Simulation summary

Crystal; Space group; Case; Functional; Remark; Result
Ta₄InC₂As; P6̄m2, #187; phosphorus on the arsenic site, substituted fraction x = 1/4; PBEsol; -; substitution energy -0.73 eV
ordered Cd₀.₈Hg₀.₂O; C2/m, #12; chlorine on the oxygen site (next to 6 Cd), substituted fraction x = 1/15; LDA; doubtful: it includes the strain energy of another functional's geometry; substitution energy 0.96 eV
SrCuCo₂F₈; Cmmm, #65; (010) slab, 10.8-Å-thick slab; r2SCAN+rVV10; -; net magnetic moment 0.58 μB per atom
D019 Fe₃Ge; P6₃/mmc, #194; lead on the germanium site, 16.7% Pb-doped; r2SCAN; -; "density of states within about 0.4 eV of the Fermi level 0.576 states/eV per atom; spin polarisation near the Fermi level -31.33 %; net spin moment of the cell 46.65 μB; largest spin moment on one atom 2.690 μB"
MoP; P3m1, #156; -; HSE06; -; density of states within about 0.4 eV of the Fermi level 0.335 states/eV per atom
RbMgBi; P4/nmm, #129; (100) slab, 4.9-Å-thick slab; r2SCAN; -; ionization potential 2.87 eV
Ru₅Ni₃; P6̄m2, #187; (112̄0) slab, 6.6-Å-thick slab; r2SCAN; -; surface energy 3.04 J/m²
6H-BaTiO₃; -; silver on the titanium site (site 1 of 2), substituted fraction x = 1/6; HSE06; -; "net spin moment of the cell 1 μB; largest spin moment on one atom 0.336 μB"
BaMgZn₂Ga₂; P3̄m1, #164; -; SevenNet-0 (machine-learned potential); -; "elastic constant C44 9.62 GPa; Poisson's ratio (Hill average) 0.361; longitudinal speed of sound in a polycrystal 3.299 km/s; transverse speed of sound in a polycrystal 1.536 km/s; elastic Debye temperature 180.8 K"
Sc₃MnC₃; Cmcm, #63; (001) slab, 11.7-Å-thick slab; r2SCAN; -; surface energy 1.47 J/m²
RbLaS₂; R3̄m, #166; neutral sulfur vacancy defect, 28-atom simulation cell, with respect to the elemental phases; LDA; doubtful: it includes the strain energy of another functional's geometry; formation energy 4.93 eV
HfMn₃Pt₁₂; P4/mmm, #123; neutral platinum vacancy defect (site 4 of 5), 32-atom simulation cell, with respect to the elemental phases; PET-OMat-S (machine-learned potential); -; formation energy 1.64 eV
ordered CsLiSe₀.₂₅S₀.₇₅; Cm, #8; -; PBEsol; doubtful: it relaxed to a cell whose proportions differ from the given one's by over 8%; mean electron effective mass 0.35 electron masses
MgAl2O4; I41/amd; As substituting for O, 1 in 16; HSE06; -; "theoretical widest gap near the Fermi level 2.835 eV; theoretical gap between filled and empty levels 0.000 eV"
CuAuO₂; P6₃/mmc, #194; (101̄0) slab, 7.7-Å-thick slab; HSE06; doubtful: it includes the strain energy of another functional's geometry; surface energy 0.37 J/m²
Sr₂MgPoO₆; C2/m, #12; neutral strontium vacancy defect, 30-atom simulation cell; r2SCAN+D3(BJ)-ATM; -; "theoretical widest gap near the Fermi level 3.455 eV; theoretical gap between filled and empty levels 0.000 eV"